DFT results

Within r²SCAN+D4, a (001)-oriented rutile-type silicon(IV) oxide surface (8.1 Å thin film) is found to have a CBM depth below vacuum of 4.1 eV. In the lab, SiO2 (amorphous) shows an electron affinity of 0.9 eV (298 K).

A neutral v_Te center (site 2 of 3) in a sheet of ordered Sb2S1.5Te1.5 (20 atoms/cell) was studied in PBE (remark: doubtful), where its CBM depth below vacuum equals 4.3 eV.

Within PBE0@PBE, a (001)-oriented KNaTe surface (space group No. 62) (14.1 Å thin film) is found to have a CBM depth below vacuum of 1.3 eV.

Within PBEsol, a (100)-oriented ordered CdS0.8Se0.2 surface (space group No. 44) (8.3 Å thin film) is found to have a CBM depth below vacuum of 4.3 eV.

Within HSE06@PBE, a free-standing 2D crystal of ordered GaSe0.5S0.5 (space group No. 156) (4-layer stack) (remark: doubtful) is found to have a CBM depth below vacuum of 4.3 eV.

A free-standing 2D crystal of 2H-WSSe (space group No. 186) (3-layer stack) was studied in LDA (remark: doubtful), where its CBM depth below vacuum equals 5.6 eV.

A film with its surfaces parallel to the (100) planes of ordered Sc0.5In0.5N (~10 Å slab cut parallel to {110} of the cubic parent structure, with Y occupying the outermost Sc sites) was studied in PBE, where its CBM depth below vacuum equals 2.9 eV.

Within PBE, the (001) surface of MgC2 (space group I4/mmm) (16.9 Å film) is found to have a CBM depth below vacuum of 4.8 eV.

a (11-20)-oriented wurtzite zinc telluride surface (space group No. 186) (10.7 Å thin film) was studied in PBE, where its CBM depth below vacuum equals 3.2 eV. Measurements on ZnTe (cubic, F-43m) find an electron affinity of 3.53 eV (298 K).

A (110) film of InSb (about 9 Å thick) was studied in PBEsol+D3(BJ), where its CBM depth below vacuum equals 3.9 eV.

A Te_S center in a sheet of Hf3Se5S (substituted fraction x = 1/4) was studied in HSE06, where its CBM depth below vacuum equals 4.8 eV.

a (11-20)-oriented PbSiC2 surface (space group No. 160) (6.8 Å thin film) was studied in PBEsol, where its CBM depth below vacuum equals 3.8 eV.

A free-standing 2D crystal of BAs (boron monoarsenide) (space group No. 194) (layer count 1) was studied in rVV10, where its CBM depth below vacuum equals 4.2 eV.

Within PBEsol, a (11-20) slab of CdSnP2 (cadmium tin diphosphide) (space group No. 156) (8.3 Å thin film) is found to have a CBM depth below vacuum of 4.5 eV. Experimentally, CdSnP2 (chalcopyrite, I-42d) has an electron affinity of 4.41 eV.

Within RPBE+D3, a free-standing 2D crystal of BiSbS3 (space group No. 62) (layer count 1) is found to have a CBM depth below vacuum of 4.0 eV.

Within PBEsol, the (11-20) surface of LiGaS2 (space group P3m1) (11.4 Å film) is found to have a CBM depth below vacuum of 4.3 eV.